* splitting of chemisorbed SiFI3 into adsorbed SiFI2 and an iodine adatom on Si-terminated Mo5Si3(110): rev-vdW-DF2 length of the breaking Si-I bond in the transition state 2.84 Å, abs(ν$_{imag}$) at the TS, rigid slab 62 1/cm, q$_{Bader}$(ads) at the TS -0.25 e, zero-point energy correction to the forward activation energy -0.01 eV